Calculated properties

[GGA-PBEsol] Hf3CoNi2Al3 (P-62m): formation energy = -0.61 eV/atom
[HSE] Ag4Zn2TiGeSe8 (C2): formation energy = -0.58 eV/atom
[SOGGA] Sc2Sb (P4/nmm) (remark: doubtful: it includes the strain energy of another functional's geometry): formation energy = -0.83 eV/atom
[AM05] Sc6SnPbS (P3m1) (remark: doubtful: it includes the strain energy of another functional's geometry): formation energy = -0.72 eV/atom